Calculated properties

Al2Ga2SbAs3 [Pmm2], +0.75% biaxial strain in the (001) plane
functional: PBEsol
lowest optical-branch frequency at the BZ center (negative for an imaginary mode): 54.13 cm⁻¹